| crystal | space group | system | method | mean atomic volume [Å³ per atom] |
|---|---|---|---|---|
| TaNbSi | Fmmm | - | LDA | 15.6 |
| CrB-type SiY | - | (100) biaxial strain, ε = +1.5% | PBEsol | 21.5 |
| Y3ZnGa3Ge2 | P-62m | - | r²SCAN | 20.0 |
| C₅Si₂TiV₂ | No. 156 | - | LDA | 10.9 |
| Fe₂LaO₆Sr | No. 225 | - | MS-PBEl | 11.5 |
| As₂Ga₂In₅P₅ | No. 160 | - | PBEsol | 24.6 |
| ordered Cd₀.₅Hg₀.₅Te | No. 31 | - | r2SCAN+D3(BJ) | 34.8 |
| ClSSc | No. 59 | - | HSE06+D3 | 23.7 |